DFT results

Calculations on As substituting for P in Ir₈BaP₄ (P1̄, No. 2) (1 out of 8) with DFT (r2SCAN) yield a density of states N(E) averaged over approximately E_F ± 0.4 eV of 0.393 states/eV per atom.

Calculations on In substituting for Al (site 2 of 4) in NiCu5Al4 (P3m1) (25% In) with DFT (r2SCAN) yield a density of states N(E) averaged over approximately E_F ± 0.4 eV of 0.453 states/eV per atom and a spin polarization near the Fermi level of -22.14 %.

With DFT (r2SCAN), we obtain for Ge substituting for Si in Ru₃WSi₂ (P4/mmm, No. 123) (with 12.5% germanium) a density of states N(E) averaged over approximately E_F ± 0.4 eV of 0.403 states/eV per atom.

With DFT (LDA), we obtain for Cu3Si (Pmmn) a density of states N(E) averaged over approximately E_F ± 0.4 eV of 0.259 states/eV per atom.

With optB86b-vdW, we obtain for A15 IrTi₃ a density of states N(E) averaged over approximately E_F ± 0.4 eV of 1.360 states/eV per atom.

With MS-PBEl, we obtain for a neutral Si-on-Ni antisite (next to 3 Ge and 3 Ni) in Sr2Ni4GeSi (P-3m1) (32-atom cell) a density of states N(E) averaged over approximately E_F ± 0.4 eV of 0.544 states/eV per atom.

Calculations on Ni₄Pt₇CoFe₂ (P4mm, No. 99) with HISS yield a density of states N(E) averaged over approximately E_F ± 0.4 eV of 0.291 states/eV per atom, a spin polarization near the Fermi level of -31.72 % and a largest local magnetic moment (spin contribution) of 3.527 μ_B.

With DFT (r2SCAN), we obtain for Zr substituting for Nb in Ru₃Nb₂Ca (P4/mmm, No. 123) (1 out of 8) a density of states N(E) averaged over approximately E_F ± 0.4 eV of 0.432 states/eV per atom.

With DFT (r2SCAN), we obtain for neutral antisite In on the Cu sublattice in InCu₄Ag (F4̄3m, No. 216) (calculated in a cell of 24 atoms) a density of states N(E) averaged over approximately E_F ± 0.4 eV of 0.330 states/eV per atom.

With DFT (r2SCAN), we obtain for Ti₄TaC₅ (I4/m, No. 87) a density of states N(E) averaged over approximately E_F ± 0.4 eV of 0.199 states/eV per atom.

Calculations on NiCo₃Ti₂Si₄ (C222, No. 21) with DFT-PBEsol yield a density of states N(E) averaged over approximately E_F ± 0.4 eV of 0.676 states/eV per atom.

With DFT (r2SCAN), we obtain for Y4AsSe3 (I4/mmm) a density of states N(E) averaged over approximately E_F ± 0.4 eV of 0.408 states/eV per atom.